DFT results

At the r²SCAN level, an O atom (neighbours Zn at 1.94 Å (which has 3 O), Zn at 1.97 Å (4 O), Zn at 2.05 Å (4 O), Zn at 2.14 Å (4 O); 2.52 Å from the defect) at interstitial H (charge 0; as H on metal; nearest metals Zn at 1.7 Å, Zn at 1.7 Å, Zn at 2.4 Å, Ga at 3.0 Å and Ga at 3.3 Å) in amorphous Ga-Zn-O with Ga:Zn = 1:5 (remark: a learned potential made the glass; this form is never the stable one in HSE06) shows an atomic s spin population ρ_s in the PAW sphere of 0.004 electrons and an atomic p spin population (PAW sphere) of 0.139 electrons.

According to LAK ΔSCF on r2SCAN geometries, a Zn atom (neighbours O at 1.96, 1.96 and 2.04 Å; H at 1.63 Å; nearest metal Zn at 2.96 Å; 1.63 Å from the defect) at interstitial H (charge -1; as H on metal; nearest metals Zn at 1.6 Å, Zn at 1.7 Å, In at 3.2 Å, In at 3.2 Å and Ga at 3.3 Å) in InGaZnO₄ in the amorphous state (remark: not checked against measurements; a learned potential made the glass; usually not the lowest form at this charge; without the cell's charged background, about 0.2 eV higher per unit of positive charge) has a zinc 2p core-level binding energy minus its mean value in the film without defects of -0.21 eV.

At the ωB97M-V/SMD//B3LYP-D4 level, the second transition state in the aqueous cleavage of the Si-N bond of SiCl(OH)2-NHSiH3 (a cluster model of nitride with leftover Cl) by F⁻ (3 further explicit waters, etchant at 1 mol/L, associative path; at this point: Si-N breaks and 2 H transfers) shows a Wiberg bond order (WBO) of the silicon–nitrogen bond to the leaving group of 0.48, a central Si atomic charge (IAO) of 1.75 e and a net atomic charge of the leaving N from IAO population analysis of -1.03 e.

At the HSE level, the vacancy-Li pair (Vac(Mg)–Li(Mg)) in cubic magnesium oxide (Fm3̄m) (in its lowest form at each charge) (remark: the supercell may bias an open shell's anisotropy; not checked against measurements) shows a lowest of the three principal elastic dipole components, charge -1, Fermi level pinned to the VBM (positive = lattice dilation) of 1.4 eV, an intermediate principal value of the elastic dipole tensor (positive = expansive) for charge state -1, Fermi level at the VBM of 3.0 eV and a largest principal elastic dipole component, q = -1, Fermi level referenced to and set at the VBM (positive sign for lattice dilation) of 3.2 eV.

According to one-shot HSE06 on r2SCAN+rVV10 orbitals and geometries, an m-HfO₂ (111) slab in vacuum (P21/c, 5 cation layers) (with 3 HCl taken up on each face per 49 Å² cell) (remark: not checked against measurements; sensitive to the arrangement of H; the k-mesh can miss a band edge) has an electron affinity (E_vac − bulk E_C), higher-E_vac face of 3.27 eV and an E_ea relative to the bulk conduction-band edge (face with the lower vacuum energy) of 3.21 eV.

According to DFT-LDA, Ce-substituted perovskite SrTiO₃ (1 Ce on Ti sites per 8 formula units) (stress-free, space group R3) (remark: not checked against measurements) has a calculated energy gap of 2.3 eV.

At the LAK + Landauer transport level, C substituting for Si at the Σ11 (113)[11̄0] symmetric tilt grain boundary in fluorite CoSi₂ (2.13 solute atoms per nm²) (remark: the same calculation in r2SCAN missed its lab check on pure metals' clean boundaries) shows a solute-induced increase in specific grain boundary resistance of 0.13 fΩ m², a resistance–area product (RA) of 2.18 fΩ m², a mean electron reflectivity of 63.4 % and an areal Landauer conductance of 0.2911 ×10¹⁵ S/m².

At the r2SCAN on r2SCAN+rVV10 geometries level, a C atom (bonded to 3 H and C; 2.8 Å above the adsorbate-free surface's top heavy atom; one of 2 alike) of intact adsorbed tBuCOOH on bare TiN(100) (coverage 0.86 per nm²) (remark: at best metastable, as a reacted form is lower) shows a net Bader charge of the carbon atom in the ground state of -0.03 e.

At the PBEsol ΔSCF on r2SCAN+rVV10 geometries level, a Ta atom (bonded to 5 F, and to O of the surface) of intact adsorbed TaF5 on α-cristobalite SiO₂ (101) with silanol number α_OH = 4.9 nm⁻² (single silanols) (coverage 0.61 per nm²) (remark: not checked against measurements; less sure, as electrons probably drifted into a level that the hole pulls down; less sure for a transition metal in a compound) shows an E_B(Ta 4f7/2) − E_B(Ta 4f7/2 of Ta bonded to 5 F in gas-phase TaF₅) of -1.39 eV.

At the HSE level, a C dangling bond (backed by three Si, a C adatom over a second-layer C) near the interface of SiO2 on the polar faces of 4H-SiC (model 2) (0.4 Å into the amorphous SiO2 from interface 1, the Si face, (0001), of 4H-SiC against SiO2) (remark: one site in one model) shows a net spin magnetic moment in charge state -1 of 0.00 Bohr magnetons, a nearest-neighbour distance of the C atom (C–Si), q = -1 of 2.016 angstrom and an IAO-based partial atomic charge on C at total charge -1 of -0.95 e.

According to ωB97M-V/SMD//B3LYP-D4, the first intermediate in the aqueous cleavage of the Ge-Ge bond of GeH(GeH3)F-GeH3 (a cluster model of germanium) by HF2⁻ (3 further explicit waters, etchant at 1 mol/L, associative path; at this point: adduct) has a Wiberg bond order (WBO) of the germanium–germanium bond to the leaving group of 0.97, a central Ge atomic charge (IAO) of 0.61 e and a net atomic charge of the leaving Ge from IAO population analysis of 0.27 e.

According to HSE06 (partly with r2SCAN force constants) + T-matrix and Boltzmann transport, a Ni interstitial defect (Niᵢ) in alpha-alumina (charge +2, 2 unpaired electrons, no free-carrier scattering, averaged over directions) (remark: the same calculation in r2SCAN missed its lab check on dopants that give free carriers; the defect's scattering is probably a little low; leaves out scattering by the defect's spin or reorientation) has a κ_L at 300 K with 1 × 10¹⁷ defects/cm³ of 37.3 W m⁻¹ K⁻¹, a phonon thermal conductivity at 300 K and a defect density of 1 × 10¹⁸ cm⁻³ of 37.2 W m⁻¹ K⁻¹, a phononic thermal conductivity at 300 K with 1 × 10¹⁹ defects per cubic centimetre of 36.1 W m⁻¹ K⁻¹, a 300 K lattice thermal conductivity at a defect density of 1E20 cm-3 of 29.1 W m⁻¹ K⁻¹ and a κ_ph (T = 300 K, n_def = 1 × 10²¹ cm⁻³) of 15.6 W m⁻¹ K⁻¹.

According to r2SCAN+rVV10//rev-vdW-DF2, SiCl₂I₂/PtSi(011), Si-terminated, axes b < a < c (remark: the same calculation in rev-vdW-DF2 missed its lab check; a pose with a barely broken bond is lower; some starts fell apart, so it may be short-lived) has an E_ads (negative if bound) of -0.64 eV and a reaction energy of formation from gaseous HCl, SiH₄, HI and H₂ of -3.63 eV.

At the RPBE//r2SCAN+rVV10 level, H-adsorbed bixbyite-phase In₂O₃(111) (surface density 20.3 H nm⁻², no preadsorbed species) (1.78 nm² cell) (remark: a rebuilt layer, which a real surface needn't reach; electrons probably enter the slab's conduction band, so it's sensitive to the cell and method) shows an E_vac(modified) − E_vac(unmodified), each relative to the potential deep in the slab of -0.86 eV.

At the HSE06 + transition-state theory with a kT/h prefactor level, a regular O atom near the interface of amorphous Al2O3 on ZnO(11-20) (0.5 Å into the amorphous Al2O3 from interface 1, total charge +1, reaction: O-H → H on another O, sought towards the channel's middle) (remark: one path at one site in one model; not checked against measurements) shows a lg(k_f/s⁻¹), ZPE-corrected, at 125 °C of 9.5 and a lg(k_f/s⁻¹), ZPE-corrected, at 400 °C of 11.1.

According to ωB97M-V/SMD//B3LYP-D4 with 12 explicit outer waters and a learned potential's vibrations, the aqueous conversion of [Cd(OH)4]²⁻ (tetrahedral, singlet) to [Cd(OH)4(H2O)]²⁻ (trigonal bipyramidal, singlet) (balanced by liquid water) (remark: not checked against measurements; unsure by about 10 kJ/mol) has a change in standard Gibbs free energy at 25 °C of 23.0 kJ/mol.